Crystal & Symmetry & Case & experimental value & Functional & Remark & Result \\
\hline
S$_{3}$Sc$_{2}$ & R$\bar{3}$, no. 148 & - & - & DFT (r2SCAN) & - & lowest zone-centre optic mode frequency (negative when imaginary) 131.3 cm⁻¹; average high-frequency dielectric constant 6.954; mean long-wavelength refractive index 2.637; extraordinary minus ordinary refractive index -0.122 \\
Al$_{2}$Lu$_{6}$O & Fm$\bar{3}$m, no. 225 & - & - & SevenNet-0 (machine-learned potential) & - & lowest zone-centre optic mode frequency (negative when imaginary) -212.9 cm⁻¹ \\
OsBiSb & Pmn21 & - & - & DFT (PBEsol) & doubtful: the gap is so narrow that the bands may be inverted & effective mass of electrons 0.71 m0 \\
Tl2Ga2AlAs5 & I-4m2 & - & - & DFT (PBEsol) & - & G$_{H}$ 30.47 GPa; Hill-averaged Young's modulus 77.96 GPa; elastic constant C$_{11}$ 105.9 GPa; elastic constant C$_{12}$ 26.49 GPa; elastic constant C$_{13}$ 44.89 GPa; elastic constant C$_{33}$ 85.73 GPa \\
AgAuS & P2$_{1}$/m, no. 11 & - & - & r²SCAN+rVV10 & - & formation enthalpy -0.09 eV per atom \\
open-framework Si (Si24) & - & - & band gap 1.3 eV (Si24, orthorhombic, direct, approximate value) & sX-LDA & - & calculated band gap E$_{g}$ 0.72 eV \\
BrCl$_{5}$Cs$_{2}$Ge & I4mm, no. 107 & under uniaxial strain of -0.8% in the [110] direction & - & DFT (PBEsol) & without LO-TO splitting & highest Γ-point phonon frequency 295 cm⁻¹ \\
InTiZnZr & P4mm, no. 99 & - & - & PET-OMat-S (machine-learned potential) & - & lowest zone-centre optic mode frequency (negative when imaginary) 94.80 cm⁻¹ \\
PbCd5S6 & R3 & on the lattice of PbCd5Se6 & - & DFT (PBEsol) & - & lowest zone-centre optic mode frequency (negative when imaginary) 43.63 cm⁻¹ \\
La$_{2}$O$_{6}$SnSr & R$\bar{3}$, no. 148 & under uniaxial strain of -1.5% in the [11$\bar{2}$0] direction & - & DFT (r2SCAN) & - & lowest zone-centre optic mode frequency (negative when imaginary) 105.2 cm⁻¹; average high-frequency dielectric constant 4.024; mean long-wavelength refractive index 2.006 \\
La$_{2}$O$_{2}$Se & I4/mmm, no. 139 & +0.5% (001) biaxial strain & - & DFT (r2SCAN) & - & out-of-plane strain normal to (001) -0.335 % \\
Mo$_{3}$SSe$_{7}$W & P3m1, no. 156 & P = 3 GPa & - & rVV10 & - & average volume per atom 19.9 Å^3/atom \\